Calculated properties

Calculations on a surface Pd atom (bonded to H and 9 Pd; level with the adsorbate-free surface's top heavy atom; one of 2 alike) beside reacted B2H6 (split into B2H5 (on Pd) and H (on Pd)) on pristine palladium (111) substrate (coverage 0.95 per nm²) with r2SCAN on r2SCAN+rVV10 geometries (remark: other products may be lower) yield a Bader charge of Pd (ground state) of 0.00 e and a Bader charge of Pd (with the core hole, counting its charge) of 0.19 e.
Calculations on F_O-N_O in m-ZrO2 (charge -1, spin 1/2, on the O site with 4 Zr at a mean 2.21 Å and the O site with 3 Zr at a mean 2.09 Å, about C1 symmetry, nucleus: Zr with 7 O at 2.06 to 2.30 Å, 5.7 Å from the atom with the most spin) with DD-PBE0 on HSE06 geometries yield a net spin on the atom (in its Voronoi cell) of 0.010 electrons.
With r2SCAN molecular dynamics, we obtain for the recoil ejection of F from the surface of pristine Al(110) after an uptake of 1.1 F atoms nm⁻² (kick along the outward normal to the F atom, which has 1 F-Al bond to the surface and is outermost, 0.90 nm² cell at 0 K, one trajectory after a recoil of 6.581 eV) (remark: the fragment may still share charge with the slab where its flight was stopped) a gain in potential energy (at 6.87 fs) of 1.40 eV, a gain in potential energy (at 14.92 fs) of 2.79 eV, a gain in potential energy (at 22.86 fs) of 3.58 eV, a gain in potential energy (at 34.17 fs) of 4.28 eV, a gain in potential energy (at 47.46 fs) of 4.78 eV and a gain in potential energy (at 59.46 fs) of 5.09 eV.
Calculations on a Cl atom (bonded to Si of the surface) of reacted HCl (split into Cl (on Si) and H (on Si)) on bare 2×2 adatom–rest-atom reconstructed (111) face of Si (coverage 0.65 per nm²) with r2SCAN+rVV10 (remark: the real surface's full reconstruction is left out; other products may be lower) yield a bond length Cl-Si (to the surface) of 2.07 Å and a height above the adsorbate-free surface's top heavy atom of 2.3 Å.
Calculations on interstitial carbon atom at the 71° 1/2⟨111⟩ dislocation (mixed character) in W (Im-3m) (Burgers vector 1/2⟨111⟩, line along ⟨111⟩, glide plane (110), one defect per 8.2 Å of line) with RPBE on PBEsol geometries (remark: the same calculation in r2SCAN missed its lab check) yield a binding energy to the dislocation (positive if they attract) of 1.73 eV.
With LAK ΔSCF on r2SCAN geometries, we obtain for a Zn atom (neighbours O at 1.91, 1.99 and 2.07 Å; H at 1.62 Å; nearest metal Zn at 2.74 Å; 1.62 Å from the defect) at interstitial H (charge -1; as H on metal; nearest metals Zn at 1.6 Å, Zn at 1.7 Å, Zn at 2.0 Å, Zn at 2.6 Å and Zn at 3.4 Å) in amorphous In-Zn mixed oxide with a molar In-to-Zn ratio of 1:3 (remark: not checked against measurements; a learned potential made the glass; usually not the lowest form at this charge; without the cell's charged background, about 0.2 eV higher per unit of positive charge) a core-level Zn 2p binding-energy shift (relative to its element's mean in the defect-free film) of -0.13 eV.
Calculations on Al_Si-N_C in β-SiC (in its lowest form at each charge) with DD-r2SCAN (remark: not checked against measurements) yield a lowest principal value of the elastic dipole (positive if it expands the crystal) (charge 0) of 0.6 eV, a middle principal value of the elastic dipole (positive if it expands the crystal) (charge 0) of 0.6 eV and a highest principal value of the elastic dipole (positive if it expands the crystal) (charge 0) of 0.9 eV.
With r2SCAN on r2SCAN+rVV10 geometries, we obtain for a surface Hf atom (bonded to 4 O, 2 F and H; 1.1 Å below the adsorbate-free surface's top heavy atom) beside intact adsorbed Si2H6 on monoclinic HfO2 with a fluorinated (001) face carrying bridging fluorine at an areal density of 7.6 nm⁻² (coverage 0.95 per nm²) (remark: one of several forms of this termination; the surface is metastable, as it has a lower form) a Bader charge of Hf (ground state) of 2.63 e and a Bader charge of Hf (with the core hole, counting its charge) of 2.79 e.
With HSE06, we obtain for K_i in ordered Hf0.5Zr0.5O2 (P-1) (an ordered alloy) (remark: a lower state may be missing; the carriers may be the host's own; a further charge may be stable; this method missed its lab check) a highest stable charge of 1 e and a lowest stable charge of 0.00 e.
Calculations on Au on Ga's site in zinc-blende GaAs (F-43m) (charge +1, spin 3/2, about C3v symmetry, nucleus: As with 4 Ga at 2.45 to 2.46 Å, 6.19 Å from the atom with the most spin, mean of 6 alike) with PBEsol on HSE06 geometries (remark: the ground state is unsure; not a gapped ground state in this method; the isotropic part lacks core polarization; in a test radical the isotropic part was over 25% off the all-electron value) yield an isotropic ⁷⁵As hyperfine coupling a of 3.99 MHz and an axial ⁷⁵As hyperfine coupling b (A∥ = a + 2b) of 5.00 MHz.
With r2SCAN+rVV10, we obtain for interstitial Fe in In4AsP3 (P-43m) (an ordered alloy) a distance from the Fe atom to its nearest neighbour, P (charge +2) of 2.42 Å and a distance from the Fe atom to its nearest neighbour, P (charge +1) of 2.44 Å.
Calculations on SiH3(NiPr2)/In0.5Ga0.5As(110), clean surface (coverage 0.69 per nm², intact) with ωB97M-V//r2SCAN+rVV10 (remark: the same calculation in r2SCAN+rVV10 missed its lab check; the alloy is an ordered stand-in) yield an adsorption energy (negative if bound) of -0.89 eV.
With r2SCAN+rVV10, we obtain for the ligand transfer F* + B(CH3)3 → CH3* + BF(CH3)2, which hands CH3 to the added Zr atom (originally bonded to 6 F) on (100) surface of β-ZrF4 with one ZrF4 unit added (1.54 nm² cell) a length of the new C-Zr bond in the product of 2.20 Å.
With ωB97M-V/SMD//B3LYP-D4, we obtain for the splitting of the Ti–N bond of Ti(OH)3-NHTi(OH)3 (a molecular model of the oxidised surface of titanium nitride) on reaction with H3PO4 in water (3 further explicit waters, etchant at 1 mol/L, a path on which the metal first binds the new group) (remark: this method missed its lab check; rough, as its top isn't a saddle; the metal has fewer neighbors than in many solids, so may react far more easily than its film; the metal may hold too few waters; ωB97M-V's barriers on metals are below measured ones; forms with a further bridge, which can be much lower, were left out) a gas-phase electronic part of the Gibbs energy barrier at 25 °C of 35.3 kJ/mol, a continuum solvation part of the Gibbs energy barrier at 25 °C of 14.0 kJ/mol, a zero-point part of the Gibbs energy barrier at 25 °C of 0.0 kJ/mol, a thermal enthalpy part of the Gibbs energy barrier at 25 °C of -0.5 kJ/mol and an entropic (-TΔS) part of the Gibbs energy barrier at 25 °C of -0.8 kJ/mol.
Calculations on Be_B-V_B in h-BN (at the measured lattice, charge -1, spin 1/2, about C1 symmetry, nucleus: N with 2 B at 1.39 to 1.41 Å, with the most spin) with HSE06 yield a principal ¹⁴N hyperfine value (smallest in size) of 23.7 MHz, a principal ¹⁴N hyperfine value (middle in size) of 27.1 MHz, a principal ¹⁴N hyperfine value (largest in size) of 146 MHz and a core-polarization part of the isotropic ¹⁴N hyperfine coupling of -40.1 MHz.
Calculations on an O atom (bonded to 4 In; 2.96 Å from the defect) at interstitial H (charge +1; as a hydroxyl; nearest metals In at 2.5 Å, Ga at 2.6 Å, Zn at 2.6 Å, In at 2.6 Å and In at 2.7 Å) in amorphous In-Ga-Zn oxide (In:Ga:Zn = 3:1:1) with r2SCAN (remark: not checked against measurements; a learned potential made the glass; without the cell's charged background, about 0.2 eV higher per unit of positive charge; with the core hole its sign may differ) yield an initial-state O 1s binding-energy shift (relative to its element's mean in the defect-free film) of 0.13 eV and an initial-state O 1s binding-energy shift (relative to the same atom without the defect) of 0.02 eV.
With RPBE on r2SCAN geometries, we obtain for vacancy-mediated Nb diffusion in AlTa2C (P63/mmc) (on Al's site, paired with a vacancy of Al) (remark: not checked against measurements; activation energies built on it missed their lab check) a migration barrier (within the (001) plane) of 1.21 eV and a top of the highest hop in which the guest moves (above the lowest guest-vacancy pair) of 1.21 eV.
With r2SCAN, we obtain for model 2 of the a-HfO2/a-SiO2 interface with a nearby O vacancy and added H (0.3 Å into the amorphous HfO2 from interface 1) (remark: one site in one model; a metastable level in HSE06; the glass itself may hold the carrier; the same calculation in HSE06 missed its lab check) a transition level above valence band of amorphous HfO2 (+1/0) of 4.01 eV.
With r2SCAN+rVV10, we obtain for the reaction Si-N + CH3OH → Si-OCH3 + H-N of one molecule with one Si-N bond in amorphous SiOCN with 11% H (modelled as Si40O40N18C10H14) (at one 1.74 Å bond picked as typical, with the attacked Si bonded to 2 O and 2 N, and the leaving N to 3 Si at angles of 107° and 124° to the bond, in the product) (remark: the glass is a bond-switching model) a distance from the attacked Si to the leaving N of 2.87 Å, a distance from the attacked Si to the molecule's O of 1.63 Å, a distance from the molecule's O to the transferred H of 2.19 Å and a distance from the leaving N to the transferred H of 1.01 Å.
With r2SCAN, we obtain for Al_Ge-P_Ge in alpha-quartz GeO2 (charge 0, C1 symmetry, local vibrational mode: the 11th highest of 12, in a phonon gap) (remark: its lab check passed, but had no case like this; may lie within the host's longitudinal optical band) a harmonic wavenumber of 348 cm-1 and a harmonic wavenumber (¹⁸O in place of ¹⁶O at an O 1.73 Å from the defect's Al) of 345 cm-1.
With DD-r2SCAN, we obtain for Be_In-Mg_In in zinc-blende InP (F-43m) (in its lowest form at each charge) a lowest principal value of the elastic dipole (positive if it expands the crystal) (charge 0) of -8.8 eV, a middle principal value of the elastic dipole (positive if it expands the crystal) (charge 0) of -4.3 eV and a highest principal value of the elastic dipole (positive if it expands the crystal) (charge 0) of -1.5 eV.
Calculations on gaseous SiMe2F2 (name: difluorodimethylsilane) with binary-encounter-Bethe (BEB) theory on G0W0 levels//ωB97X-D3(BJ) (remark: not checked against measurements) yield a total electron-impact ionization cross section at 100 eV of 10.6 Å², a total electron-impact ionization cross section at 200 eV of 8.89 Å², a total electron-impact ionization cross section at 500 eV of 5.46 Å² and a total electron-impact ionization cross section at 1000 eV of 3.37 Å².
With r2SCAN, we obtain for Si_i in ordered In0.25Al0.75As (P-43m) (an ordered alloy) a distance from the Si atom to its nearest neighbour, Al (charge +2) of 2.65 Å, a distance from the Si atom to its nearest neighbour, Al (charge 0) of 2.31 Å and a distance from the Si atom to its nearest neighbour, Al (charge -2) of 2.35 Å.
Calculations on an In atom (bonded to 6 O at 2.10 to 2.33 Å) in amorphous multicomponent oxide with In, Ga and Zn cations in a mole ratio of 10:1:1 (defect-free, quenched sample 5) with LAK on r2SCAN geometries (remark: such values missed their lab check, which had only other elements; a learned potential made the glass) yield a quadrupole coupling C_Q of ¹¹⁵In of -100 MHz.